Simulation summary

tetragonal MoRh6Ga (P4/mmm); DFT-r2SCAN; mean atomic volume 13.9 Å³/atom